Calculated properties

At the r²SCAN level, LaAuZn2 (space group R3m, rhombohedral) shows an in-plane ρλ product of 10.10 10⁻¹⁶ Ω m² and a ρλ along the c-axis of 23.52 10⁻¹⁶ Ω m².
At the MACE-MPA-0 (machine-learned potential) level, TaIr3 (space group P63/mmc, hexagonal) (remark: without LO-TO splitting) shows a highest-frequency Γ mode without LO–TO splitting of 188 cm^-1.
At the MACE-MPA-0 (machine-learned potential) level, Ti5Ru4Al (space group P4/mmm, tetragonal) shows a volume of 15 Å³ per atom.
According to r²SCAN, RePd2PtO6 (space group Cmmm, orthorhombic) has a density ρ of 10.10 g/cc, an average nearest-neighbor distance ⟨d_NN⟩ of 2.013 angstrom, a cell length a of 6.855 angstrom and a lattice constant c of 3.204 angstrom.
At the Stillinger-Weber (force field) level, ZnHg2TeSSe (space group P21, monoclinic) (remark: without LO-TO splitting) shows a highest-frequency Γ mode without LO–TO splitting of 401 cm^-1.
According to rVV10, Sn2OH2 (space group C2/m, monoclinic) has a bulk modulus B of 16 GPa.
At the PBEsol level, ordered Cd0.25Mg0.75Te (space group Pmm2, orthorhombic) shows a lowest zone-center optical phonon frequency (negative if imaginary) of 35.56 cm^-1.
According to HSE12+SOC, Sc2Cd (space group P63/mmc, hexagonal) has a D(E) averaged from about 0.2 eV below to about 0.2 eV above E_F of 0.169 states/eV per atom.
According to PBEsol, Rb2TeS2F4 (space group C2/m) has an average electronic part of the relative permittivity of 2.955 and a zero-frequency electronic refractive index (directional average) of 1.719.
According to r2SCAN+rVV10+SOC, Sn4CGe3 (space group P-4m2, tetragonal) has a D(E) averaged from about 0.2 eV below to about 0.2 eV above E_F of 0.099 states/eV per atom.
At the vdW-DF-cx level, AgB (space group R-3m, rhombohedral) (remark: doubtful) shows a mean Fermi speed of 8.472 10⁵ m/s.
At the LAK level, MgZrNi4 (space group F-43m) shows a volume of 14 Å³ per atom.
At the LDA level, K2GaH5 (space group P4/mmm, tetragonal) shows a bulk modulus B of 27 GPa.
According to PBEsol, MgZr2Ir3 (space group P4/mmm) has a lowest zone-center optical phonon frequency (negative if imaginary) of 82.44 cm^-1.
According to MS1, Bi3SbTe4I4 (space group P3m1, trigonal) has a m_h* (harmonic average over directions) of 0.713 m0.
At the SOGGA level, KCuO (space group I4/mmm, tetragonal) shows a calculated minimum direct energy gap of 1.316 eV.